Relaxed structures from a DFT study of the gas-phase ligand exchange TaH2F3 + BH3 → TaH3F2 + BH2F

They can include metastable forms and fragments. Learned potentials proposed many of the starting structures.

The reactants' complex (1 B, 3 F, 5 H and 1 Ta atoms, singlet), relaxed in ωB97X-D3(BJ):
10
pbc="F F F"
Ta 0.758 -0.255 -0.339
F 2.187 -0.741 -1.45
F 0.746 -1.989 0.348
F 1.78 1.176 0.288
H -1.239 -0.631 -0.081
H -0.053 -0.02 -1.865
B -1.153 0.389 0.644
H -2.178 0.733 1.133
H -0.219 0.102 1.441
H -0.63 1.236 -0.119

An intermediate (1 B, 3 F, 5 H and 1 Ta atoms, singlet), relaxed in ωB97X-D3(BJ):
10
pbc="F F F"
Ta -0.482 0.122 0.752
F -1.128 0.909 2.307
F -0.696 -0.709 -1.319
F -1.106 -1.585 1.177
H -1.434 1.309 -0.117
H 1.077 0.617 1.366
B 0.691 -0.291 -1.18
H 1.071 -0.883 -0.12
H 0.585 0.921 -0.758
H 1.423 -0.41 -2.107
